* 1:2 ordered perovskite barium cobalt tantalate: HSE06 high-frequency dielectric constant 4.33, refractive index 2.08, birefringence 0.015, electronic zero-frequency reflectivity R(0) 0.123, α<sub>e</sub> 25.9 Å³ per formula unit
* K2ZnCr4O14·2H2O (P-1): r2SCAN high-frequency dielectric constant 3.00, ε<sub>ion</sub> 3.54, refractive index 1.73, birefringence 0.166, electronic zero-frequency reflectivity R(0) 0.072, α<sub>e</sub> 34.6 Å³ per formula unit
* La2O2(O2) (C2/m): r2SCAN high-frequency dielectric constant 4.18, ε<sub>ion</sub> 11.8, refractive index 2.04, birefringence 0.094, electronic zero-frequency reflectivity R(0) 0.118, α<sub>e</sub> 11.2 Å³ per formula unit
* trigonal Ag2 S6 Sc2 Ti1 (P-31m): r2SCAN high-frequency dielectric constant 11.4, ε<sub>ion</sub> 23.7, refractive index 3.38, birefringence 0.146, electronic zero-frequency reflectivity R(0) 0.296, α<sub>e</sub> 40.0 Å³ per formula unit
* monoclinic calcium selenite (P2<sub>1</sub>/c): HSE06 high-frequency dielectric constant 3.13, refractive index 1.77, birefringence 0.122, electronic zero-frequency reflectivity R(0) 0.077, α<sub>e</sub> 7.03 Å³ per formula unit
* triclinic Gd2 Mo4 O15 (P-1): HSE06 high-frequency dielectric constant 3.63, refractive index 1.91, birefringence 0.081, electronic zero-frequency reflectivity R(0) 0.097, α<sub>e</sub> 35.6 Å³ per formula unit
* cubic Ag3 F1 O4 S1 (P-43m): HSE06 high-frequency dielectric constant 3.14, refractive index 1.77, birefringence 0.000, electronic zero-frequency reflectivity R(0) 0.078, α<sub>e</sub> 12.4 Å³ per formula unit
* C6H4Cl2N2NiO (P2/c): HSE06 high-frequency dielectric constant 3.22, refractive index 1.79, birefringence 0.238, electronic zero-frequency reflectivity R(0) 0.081, α<sub>e</sub> 18.5 Å³ per formula unit
* rhombohedral C2 Mg1 O6 V1 (R-3): r2SCAN+U and HSE06 high-frequency dielectric constant 2.95, ε<sub>ion</sub> 2.99, refractive index 1.72, birefringence 0.206, electronic zero-frequency reflectivity R(0) 0.070, α<sub>e</sub> 8.98 Å³ per formula unit
* monoclinic Ag1 C2 O6 Sc1 (C2/c): HSE06 high-frequency dielectric constant 3.26, refractive index 1.81, birefringence 0.111, electronic zero-frequency reflectivity R(0) 0.083, α<sub>e</sub> 11.3 Å³ per formula unit
* monoclinic La1 O9 Ta3 (P2<sub>1</sub>/m): HSE06 high-frequency dielectric constant 4.51, refractive index 2.12, birefringence 0.128, electronic zero-frequency reflectivity R(0) 0.129, α<sub>e</sub> 22.0 Å³ per formula unit
* Si5O(PO4)6 (R-3): HSE06 high-frequency dielectric constant 2.39, refractive index 1.55, birefringence 0.024, electronic zero-frequency reflectivity R(0) 0.046, α<sub>e</sub> 32.7 Å³ per formula unit
* CdBr2 (P63mc): HSE06 high-frequency dielectric constant 3.78, refractive index 1.94, birefringence 0.151, electronic zero-frequency reflectivity R(0) 0.103, α<sub>e</sub> 9.90 Å³ per formula unit; vs experimental value: CdBr2 (R-3m): refractive index 1.866 (at 589 nm, least principal value)
* orthorhombic La2 S5 Th1 (Pnma): HSE06 high-frequency dielectric constant 6.73, refractive index 2.59, birefringence 0.027, electronic zero-frequency reflectivity R(0) 0.197, α<sub>e</sub> 30.6 Å³ per formula unit
* monoclinic Cu1 Mg9 O10 (C2/m): r2SCAN and HSE06 (remark: has imaginary modes) high-frequency dielectric constant 3.19, refractive index 1.78, birefringence 0.029, electronic zero-frequency reflectivity R(0) 0.079, α<sub>e</sub> 18.7 Å³ per formula unit, highest infrared-active longitudinal optical mode frequency 724 1/cm
* monoclinic Ni1 O8 V3 (C2): HSE06 high-frequency dielectric constant 3.41, refractive index 1.85, birefringence 0.054, electronic zero-frequency reflectivity R(0) 0.088, α<sub>e</sub> 24.6 Å³ per formula unit
* monoclinic Ag2 O4 Y1 (C2/c): r2SCAN and HSE06 high-frequency dielectric constant 7.16, ε<sub>ion</sub> 6.72, refractive index 2.68, birefringence 0.319, electronic zero-frequency reflectivity R(0) 0.208, α<sub>e</sub> 14.1 Å³ per formula unit
* trigonal As1 Nb1 O6 Sr1 (P312): HSE06 high-frequency dielectric constant 3.60, refractive index 1.90, birefringence 0.285, electronic zero-frequency reflectivity R(0) 0.096, α<sub>e</sub> 13.5 Å³ per formula unit
* ilmenite-type MgSnO3 (R-3): HSE06 high-frequency dielectric constant 3.45, refractive index 1.86, birefringence 0.085, electronic zero-frequency reflectivity R(0) 0.090, α<sub>e</sub> 6.06 Å³ per formula unit
* LiMo2O5(AsO4) (Pmmn): HSE06 high-frequency dielectric constant 3.16, refractive index 1.78, birefringence 0.172, electronic zero-frequency reflectivity R(0) 0.078, α<sub>e</sub> 18.4 Å³ per formula unit
* tetragonal K2SnCl6 (P4/mnc): HSE06 high-frequency dielectric constant 2.79, refractive index 1.67, birefringence 0.005, electronic zero-frequency reflectivity R(0) 0.063, α<sub>e</sub> 21.5 Å³ per formula unit; vs experimental value: K2SnCl6 (cubic, Fm-3m): refractive index 1.657 (at 589 nm)
* δ-germanium disulphide (I4<sub>1</sub>/acd): HSE06 high-frequency dielectric constant 4.83, refractive index 2.20, birefringence 0.025, electronic zero-frequency reflectivity R(0) 0.140, α<sub>e</sub> 9.62 Å³ per formula unit; vs experimental value: GeS2 (amorphous): refractive index 2.1635 (at 532 nm)
* Fe3(BO3)2 (Pnnm): HSE06 high-frequency dielectric constant 3.50, refractive index 1.87, birefringence 0.064, electronic zero-frequency reflectivity R(0) 0.092, α<sub>e</sub> 11.9 Å³ per formula unit
* trigonal In1 S3 Si1 (P-31m): HSE06 high-frequency dielectric constant 5.98, refractive index 2.44, birefringence 0.462, electronic zero-frequency reflectivity R(0) 0.176, α<sub>e</sub> 16.3 Å³ per formula unit
* tetragonal Al1 Cu1 Mg30 O32 (P4/mmm): HSE06 high-frequency dielectric constant 3.04, refractive index 1.74, birefringence 0.001, electronic zero-frequency reflectivity R(0) 0.073, α<sub>e</sub> 57.4 Å³ per formula unit
* monoclinic Ag2 Ba1 F8 Ru1 (P2/m): HSE06 high-frequency dielectric constant 2.72, refractive index 1.65, birefringence 0.064, electronic zero-frequency reflectivity R(0) 0.060, α<sub>e</sub> 16.4 Å³ per formula unit
* monoclinic Na5 O6 Pu1 (C2/m): r2SCAN and HSE06 high-frequency dielectric constant 3.10, ε<sub>ion</sub> 8.25, refractive index 1.76, birefringence 0.027, electronic zero-frequency reflectivity R(0) 0.076, α<sub>e</sub> 15.0 Å³ per formula unit
* bixbyite aluminium oxide: r2SCAN high-frequency dielectric constant 3.04, ε<sub>ion</sub> 6.49, refractive index 1.74, birefringence 0.000, electronic zero-frequency reflectivity R(0) 0.073, α<sub>e</sub> 4.23 Å³ per formula unit; vs experimental value: Al2O3 (R-3c): electronic permittivity 3.1 (single crystal, 300 K); Al2O3 (corundum, R-3c): refractive index 1.77 (298 K), size of the birefringence 0.008 (single crystal, visible)
* rhombohedral Ca(OTf)2 (R-3): HSE06 high-frequency dielectric constant 2.00, refractive index 1.41, birefringence 0.005, electronic zero-frequency reflectivity R(0) 0.029, α<sub>e</sub> 14.7 Å³ per formula unit
* zinc blende cadmium(II) sulfide: HSE06 high-frequency dielectric constant 5.15, refractive index 2.27, birefringence 0.000, electronic zero-frequency reflectivity R(0) 0.151, α<sub>e</sub> 7.04 Å³ per formula unit; vs experimental value: electronic permittivity 5.27 (zincblende), refractive index 2.5 (hawleyite, at 589 nm); CdS (P63mc): size of the birefringence 0.018 (single crystal, at 650 nm)
* orthorhombic Ba1 La2 O4 (Pnma): r2SCAN high-frequency dielectric constant 4.22, ε<sub>ion</sub> 23.8, refractive index 2.05, birefringence 0.041, electronic zero-frequency reflectivity R(0) 0.119, α<sub>e</sub> 15.5 Å³ per formula unit
* Ba3Hf2O7 (I4/mmm): HSE06 high-frequency dielectric constant 3.94, refractive index 1.98, birefringence 0.010, electronic zero-frequency reflectivity R(0) 0.109, α<sub>e</sub> 22.4 Å³ per formula unit